Interstitial In in CoSi2 [Fm-3m] was studied in RPBE + defect scattering theory (remark: not checked against measurements; may not be converged with the cell's size), where its residual resistivity per atomic percent in the dilute limit equals 8.39 μΩ cm per at.%.
gaseous BH(OH)⁺ (singlet, cation of: hydrido(hydroxo)boron) was studied in ωB97X-D3(BJ), where its ZPE equals 0.646 eV, its harmonic wavenumber of the lowest-frequency vibration equals 213 cm⁻¹ and its max. harmonic vib. freq. equals 3812 cm⁻¹.
a two-atom system of uncharged Tc and Hg in free space (lowest electronic state found, head-on collision, vs. center-of-mass energy) was studied in scalar-relativistic Hartree-Fock (remark: not checked against measurements), where its r$_{min}$(E = 3000 eV) equals 0.542 Å.
Within ωB97M-V//PBE0-D3(BJ), the gas-phase reaction V(NMe2)4 + H2O → V(NMe2)3(OH) + HNMe2 (remark: not checked against measurements; the barrier from the reactants' complex may be much higher) is found to have an enthalpy of activation, ΔH‡, at T = 298 K for a single step, with separated reactants as the zero of enthalpy of 17.0 kJ/mol, a single-step Gibbs energy of the transition state relative to separated reactants at 298 K and 1 bar of 62 kJ/mol, a single-step Gibbs energy of the transition state relative to separated reactants at 500 K and 1 bar of 92 kJ/mol and a single-step Gibbs energy of the transition state relative to separated reactants at 700 K and 1 bar of 122 kJ/mol.
Within DLPNO-CCSD(T)/CBS//B3LYP-D4 plus ωB97M-V/SMD solvation, the aqueous GeH$_{3}$-H + F⁻ reaction (Ge–H scission) (1 M etchant, +3 explicit H2O, direct reaction, no adduct formed) (remark: this method missed its lab check) is found to have a Gibbs energy change ΔG for forming the prereaction complex from the separated reactants at 25 °C of 30.4 kJ/mol, a G(TS) − ΣG(isolated reactants) at 25 °C for Ge–F formation and Ge–H scission with H transfer of 185.4 kJ/mol and a ΔG$_{PC}$ relative to isolated reactants (T = 25 °C) of 48.9 kJ/mol.
The Ge-H pair (Ge$_{\mathrm{Al}}$–H$_{\mathrm{i}}$) in alpha-aluminum(III) oxide [R-3c] (charge -1, spin 1/2, about C3 symmetry, nucleus: O with 4 Al at 1.88 to 1.99 Å and 1 H at 2.05 Å, 3.1 Å from the atom with the most spin, mean of 3 alike) was studied in r2SCAN on HSE06 geometries, where its ¹⁷O C$_{Q}$ equals 2.61 MHz and its integrated spin magnetization in the atom's Voronoi volume equals 0.009 electrons.
gaseous B2Cl4 (name: diboron tetrachloride) was studied in ωB97M-V//ωB97X-D3(BJ), where its Cl 3p weight in the hole orbital created by vertical ionization equals 72 %, its B 2p weight in the hole orbital created by vertical ionization equals 17 %, its B 2s weight in the hole orbital created by vertical ionization equals 7 %, its contribution from outside the free atoms' occupied shells to the orbital emptied by vertical ionisation equals 4 % and its rms radius of the hole orbital for vertical ionization equals 2.2 Å.
the reaction SiH3Cl* → SiH3* + Cl* on Si-terminated tetragonal MoSi2(112) precovered with 16.9 Si per nm² (1.24 nm² cell) was studied in RPBE//rev-vdW-DF2 (remark: the layer has a lower arrangement that the search missed; the surface itself rearranges; counts from the reactant's rearranged layer), where its transition-state energy referenced to the vapour-phase reactant equals 0.96 eV.
The initial uptake of (2,4-dimethylpentadienyl)(ethylcyclopentadienyl)ruthenium after the inhibitor acetylacetone (enol) (100 Pa; a layer with a one-molecule gap in each cell wherever it stays) on bare TiN(100) versus amorphous Si3N4 with 4.3 NH2 and 4.3 NH per nm² (precursor at 10 Pa) was studied in transition-state theory on r2SCAN+rVV10 (no better than guessing on published processes) (remark: this method missed its lab check on sticking probabilities; first steps on ideal surfaces, not a film's selectivity; one patch of a glass that a learned potential made; the slab has a lower form; this approach missed its lab check on selectivity; uptake on Si3N4 may be too low; uptake on TiN(100) may be too low), where its log10 of the uptake rate on TiN(100) over that on Si$_{3}$N$_{4}$ at 250 °C equals -33.3 and its log10 of the uptake rate on TiN(100) over that on Si$_{3}$N$_{4}$ at 350 °C equals -29.0.
Within DD-r2SCAN, an oxygen divacancy (Vac$_{\mathrm{O}}$–Vac$_{\mathrm{O}}$) in wurtzite zinc monoxide [P6$_{3}$mc] (lowest formation energy configuration for each q) (remark: the pair may not be bound; not checked against measurements) is found to have a P$_{min}$ (q = 0), lowest principal value of the elastic dipole tensor P$_{ij}$ (P > 0 for expansion) of -16.3 eV, a second-largest principal component of the elastic dipole tensor for charge state 0 (positive if the defect expands the lattice) of -16.0 eV and an elastic dipole tensor, max. principal value (q = 0, > 0 for expansion) of -14.1 eV.
Within rev-vdW-DF2, atomic S on the Co/Si-terminated CoSi(100) surface (1.3 S atoms/nm², most stable site) is found to have a frequency ν of the softest of the three localized S modes with the host held fixed of 146 cm⁻¹, a wavenumber ν̃ of the second highest of three localised sulfur vibrations in a static lattice of 234 cm⁻¹ and a vibrational wavenumber of S in the frozen host (highest of its three modes) of 355 cm⁻¹.
The reaction NMe3 → C3H8N* + H* (by C-H scission, on the surface's metal atoms; NMe3 = trimethylamine) on bare TiN(100) surface (at a gas pressure of 10 Pa, in a 1.16 nm² simulation cell) was studied in transition-state theory on r2SCAN+rVV10 (remark: this method missed its lab check on sticking probabilities), where its Arrhenius activation energy of the reaction from the adsorbed state at 250 °C equals 1.73 eV, its log10(ν / s⁻¹) of the reaction out of the adsorbed state at 250 °C equals 12.5, its log10 of the rate constant from the adsorbed state in s⁻¹ at 250 °C equals -4.2, its log10 of the reverse rate constant in s⁻¹ at 250 °C equals 1.8 and its log10 of the reaction probability at 250 °C equals -11.5.